Simulation summary

| compound | symmetry | method | remark | energy of mixing from Cu3AsS4 and Ag3AsS4 in the I-42m structure [meV/atom] |
|---|---|---|---|---|
| CuAg₅As₂S₈ | C2 | WC | doubtful: it includes the strain energy of another functional's geometry | -1.214 |